{"formula": "amorphous SiO2 with 4.1 OH per nm²", "case": "(cyclopentadienyl)indium adsorbed on a full inhibitor layer of (dimethylamino)trimethylsilane (bound by SiMe3(NMe2) + H* → SiC3H9* + C2H7N; 2.8 per nm²), 1.45 nm² cell, gas at 10 Pa", "xc": "transition-state theory on optB88-vdW//r²SCAN+rVV10", "remark": "not checked against measurements; one patch of a glass that a learned potential made; the slab has a lower form; with estimated vibrations", "log10 of the equilibrium fractional coverage by the intact molecule at 250 °C, ignoring reactions": -7.3}
{"formula": "β-Si₃N₄(0001) surface with OH and NH densities of 6.0 and 6.0 nm⁻², respectively", "case": "MoCl5 adsorbed on a full inhibitor layer of (dimethylamino)trimethylsilane (bound by SiMe3(NMe2) + H* → SiC3H9* + C2H7N; 2.0 per nm²), supercell area 1.50 nm², p_gas = 10 Pa", "xc": "transition-state theory on HSE06-D3(BJ)//r²SCAN+rVV10", "remark": "not checked against measurements; the slab has a lower form; with estimated vibrations", "log10 of the equilibrium fractional coverage by the intact molecule at 400 °C, ignoring reactions": -9.2}
{"formula": "clean Ru(0001)", "case": "(cyclopentadienyl)tris(dimethylamido)hafnium adsorbed on a full inhibitor layer of 2,2,6,6-tetramethyl-3,5-heptanedione (enol) (bound by Hthd → C11H19O2* + ½ H2; 1.9 per nm²), supercell area 1.57 nm², p_gas = 10 Pa", "xc": "transition-state theory on r²SCAN+rVV10", "remark": "not checked against measurements; with estimated vibrations", "log10 of the equilibrium fractional coverage by the intact molecule at 250 °C, ignoring reactions": -9.4}